Computed values

Q: What does r²SCAN + T-matrix give for a Fe atom occupying an In lattice site (FeIn) in ZnInGaO$_{4}$ (space group R3m) (ordered configuration, charge state 0, spin S = 5/2) (remark: not checked against measurements; leaves out scattering by the defect's spin or reorientation; the real, disordered material conducts heat much less well)?
A: The frequency of the lowest phonon-scattering resonance, sharp or broad, determined from scattering phase shifts is 3.3 THz.